First-principles data

Calculations on an O vacancy near the interface of amorphous Al2O3 on ZnO(11-20) (3.8 Å into the ZnO from interface 1, at a site bonded to 4 Zn) with hybrid DFT (HSE06) (remark: one site in one model; a metastable level; this method missed its lab check) yield a vertical charge transition level above the ZnO VBM (charge +2 → +1) of 2.88 eV, an ionic relaxation energy in charge state +1 after a vertical transition from charge state +2 of 0.83 eV, a vertical charge transition level above the ZnO VBM (charge +1 → +2) of 0.63 eV, an ionic relaxation energy in charge state +2 after a vertical transition from charge state +1 of 1.42 eV and a mass-weighted distortion ΔQ (+2/+1) of 6.8 amu^½ Å.